DFT results

Within PBE0, Ba₃SnTi₂O₉ [P4/mmm] is found to have a calculated band-gap energy of 3.87 eV.